Simulation summary

Calculations on a slab cut parallel to the (001) plane of magnesium sulfide MgS (roughly 10 Å in thickness, outermost Mg sites occupied by Sr) with PBEsol (remark: doubtful) yield a thickness t measured between outermost atomic centres of 8.717 Å.